{"formula": "HfO2/SiO2/Si0.75Ge0.25(001) (channel strained to Si)", "case": "O atom (bonded to 2 Si at 1.60 to 1.64 Å with an angle of 143°; 5.0 Å from the defect's centre; 1.1 Å into the amorphous SiO2 from the Si0.75Ge0.25/SiO2 interface at the channel's upper face) at a Si vacancy with added 3 H (charge -1; 3.2 Å into the Si0.75Ge0.25 from the Si0.75Ge0.25/SiO2 interface at the channel's upper face) in a stack", "xc": "HSE06", "remark": "one small model of the interface; the alloy is an ordered stand-in", "intrinsic-atomic-orbital (IAO) charge of O (ground state) [e]": -0.91}
{"formula": "gas-phase reaction between Ta(CH3)3Cl2 and SiCl2 yielding the insertion product Ta(SiCl3)(CH3)3Cl", "xc": "collision-limit rate theory on ωB97M-V//ωB97X-D3(BJ)", "remark": "this method missed its lab check on rates; no saddle was found, and the real rate may be far lower; may be far slower at low pressure", "log10 of an upper bound on the rate constant in cm³ molecule⁻¹ s⁻¹ (100 °C, high-pressure limit)": -9.6, "log10 of an upper bound on the rate constant in cm³ molecule⁻¹ s⁻¹ (200 °C, high-pressure limit)": -9.5, "log10 of an upper bound on the rate constant in cm³ molecule⁻¹ s⁻¹ (300 °C, high-pressure limit)": -9.5, "log10 of an upper bound on the rate constant in cm³ molecule⁻¹ s⁻¹ (400 °C, high-pressure limit)": -9.7}
{"formula": "Ti2AlN", "sg": "P63/mmc", "case": "C migration by the interstitial mechanism, at rest C takes a site of N and pushes that atom out, at the highest saddle for diffusion within the (001) plane, C next to 3 Al and 2 Ti", "xc": "r2SCAN", "remark": "rough, from a coarse k-mesh", "relaxation volume [Å³]": 0.7}
{"formula": "ZB InP", "case": "Si substitutional on In adjacent to a P-site vacancy (Si_{In}–V_{P}), ground-state structure at each charge state q", "xc": "r2SCAN", "relaxation volume (charge 0) [Å³]": -27.0, "slope of the formation energy with tensile biaxial strain in the (001) plane (charge 0, minimum over orientations) [meV/%]": 72, "slope of the formation energy with tensile biaxial strain in the (001) plane (charge 0, maximum over orientations) [meV/%]": 169, "slope of the formation energy with tensile strain under uniaxial stress along [110] (charge 0, minimum over orientations) [meV/%]": -4, "slope of the formation energy with tensile strain under uniaxial stress along [110] (charge 0, maximum over orientations) [meV/%]": 152}
{"formula": "isolated Pd adatom on siloxane-terminated α-quartz SiO2(0001)", "xc": "HSE06+D3(BJ)//r²SCAN+rVV10", "remark": "the same calculation in r2SCAN+rVV10 missed its lab check on metal adatoms; D3's coefficients switch near this geometry", "adsorption energy from the free atom (negative if bound) [eV]": -0.405}
{"formula": "bilayer of MoSSe (S-Mo-Se from the bottom) on MoSSe (Se-Mo-S from the bottom) sliding from AbA BcB to AbA CaC stacking", "case": "at 4 GPa vertical pressure, sites listed from the bottom up, capitals for anions", "xc": "HSE06-D3(BJ) on r²SCAN+rVV10 geometries", "remark": "not checked against measurements", "change in the electrostatic potential step (vacuum above minus below) [mV]": 227.9, "switchable 2D polarization (half the magnitude of the change in the vertical dipole per area) [pC/m]": 1.009}
{"formula": "amorphous In-Zn oxide (In:Zn = 1:2)", "case": "Zn atom (with a share of the trapped electrons; neighbours O at 1.91 and 1.98 Å; nearest metal Zn at 2.46 Å; 1.92 Å from the defect) at an O vacancy holding one H (charge -1; as H on metal; the missing O was bonded to 5 Zn; nearest metals Zn at 1.8 Å, Zn at 1.9 Å, Zn at 2.1 Å, Zn at 2.2 Å and Zn at 2.3 Å)", "xc": "r2SCAN", "remark": "a learned potential made the glass; it may ionize in a larger cell; metals trap two of the electrons, and in HSE06 such forms are almost never as stable as charge +1", "gain of s electrons in the atom's sphere (relative to the same atom without the defect)": 0.12}
{"formula": "elementary step *Zn(C2H5) + *H → *Zn + *C2H6 over Pt(111)", "xc": "r²SCAN+rVV10//rev-vdW-DF2", "remark": "the same calculation in rev-vdW-DF2 missed its lab check", "activation barrier from the separately adsorbed reactants [eV]": 0.90}